Formula	Space group	Functional	Result
CuNa5Sb2	R-3m	PET-OMat-S+D3(BJ) (machine-learned potential)	elastic constant C44 4.71 GPa; Poisson's ratio (Hill average) 0.320
Hg4ZnSe5	I-4m2	Stillinger-Weber (force field)	elastic constant C44 22.69 GPa; Poisson's ratio (Hill average) 0.336; longitudinal speed of sound in a polycrystal 3.222 km/s; transverse speed of sound in a polycrystal 1.600 km/s; elastic Debye temperature 178.2 K
BeZnGe2N4	I-4	PET-OMat-S (machine-learned potential)	elastic constant C44 155.1 GPa; Poisson's ratio (Hill average) 0.228; longitudinal speed of sound in a polycrystal 7.738 km/s; transverse speed of sound in a polycrystal 4.591 km/s; elastic Debye temperature 690.6 K
In2Pd	Fm-3m	BEEF-vdW	elastic constant C44 21.03 GPa; Drude plasma energy (mean over directions) 7.366 eV; resistivity times mean free path, ρλ (mean over directions) 9.976 10⁻¹⁶ Ω m²; Poisson's ratio (Hill average) 0.346; longitudinal speed of sound in a polycrystal 3.310 km/s; transverse speed of sound in a polycrystal 1.605 km/s